Calculated properties

We ran GGA-PBEsol on orthorhombic In3Al3PSb5 (Pmm2) (in the unit cell of In3Ga3PSb5) and found that its R(589 nm) is 71.70 %, its n(589 nm) is 3.298, its extinction coefficient k at 589 nm is 5.305 and its extinction coefficient k at 193 nm is 2.290.
We ran GGA-PBEsol on tetragonal PbZn4Te5 (lead zinc telluride) (I4/mmm) and found that its R(589 nm) is 55.17 %, its n(589 nm) is 4.702, its extinction coefficient k at 589 nm is 3.073, its n(193 nm) is 1.231 and its extinction coefficient k at 193 nm is 2.070.
We ran r²SCAN on tetragonal CoPdAs (cobalt palladium arsenide) (P4/nmm) and found that its R(589 nm) is 49.87 %, its extinction coefficient k at 589 nm is 2.808, its n(193 nm) is 1.960 and its extinction coefficient k at 193 nm is 1.782.
We ran BEEF-vdW on orthorhombic HNiSe2 (Pmn21) (in the unit cell of HNiS2) and found that its R(589 nm) is 54.40 %, its n(589 nm) is 2.170, its extinction coefficient k at 589 nm is 2.998, its n(193 nm) is 1.544 and its extinction coefficient k at 193 nm is 1.073.
We ran GGA-PBEsol on orthorhombic Zr2NbB4 (zirconium niobium boride) (Immm) (in the unit cell of Ti2NbB4) and found that its R(589 nm) is 54.24 %, its n(589 nm) is 3.583, its extinction coefficient k at 589 nm is 3.212, its n(193 nm) is 2.068 and its extinction coefficient k at 193 nm is 2.228.
When tetragonal Ca2RhO4 (calcium rhodium oxide) (I4/mmm) is calculated with GGA-PBEsol, the R(589 nm) is 17.43 %, the n(589 nm) is 2.278, the extinction coefficient k at 589 nm is 0.539, the n(193 nm) is 1.778 and the extinction coefficient k at 193 nm is 1.340.
When AgZn2GaO4 (Ama2) is calculated with HSE, the R(589 nm) is 13.49 %, the n(589 nm) is 2.098, the extinction coefficient k at 589 nm is 0.322, the n(193 nm) is 1.991 and the extinction coefficient k at 193 nm is 0.445.
We ran SOGGA on tetragonal Ta4FeP (tantalum iron phosphide) (P4/mcc) (-2.4% (001) biaxial strain) and found that its R(589 nm) is 55.19 %, its n(589 nm) is 4.335, its extinction coefficient k at 589 nm is 3.200, its n(193 nm) is 2.044 and its extinction coefficient k at 193 nm is 2.449.
When cubic Ra2LaOsO6 (radium lanthanum osmium oxide) (Fm-3m) is calculated with GGA-PBEsol, the R(589 nm) is 19.77 %, the n(589 nm) is 2.600, the extinction coefficient k at 589 nm is 0.047, the n(193 nm) is 2.866 and the extinction coefficient k at 193 nm is 1.538.
We ran r²SCAN on trigonal Pd-In compound Pd2In3 (P-3m1) and found that its R(589 nm) is 57.61 %, its n(589 nm) is 2.861, its extinction coefficient k at 589 nm is 3.477, its n(193 nm) is 1.210 and its extinction coefficient k at 193 nm is 1.823.
When orthorhombic ordered Mg0.25Cd0.75 (Pmmn) (in the unit cell of MgAg3) is calculated with r²SCAN, the R(589 nm) is 72.98 %, the extinction coefficient k at 589 nm is 5.792, the n(193 nm) is 0.210 and the extinction coefficient k at 193 nm is 1.841.
When trigonal V5TaSiC3 (P3m1) is calculated with GGA-PBEsol, the R(589 nm) is 54.01 %, the n(589 nm) is 3.209, the extinction coefficient k at 589 nm is 3.193, the n(193 nm) is 1.667 and the extinction coefficient k at 193 nm is 2.559.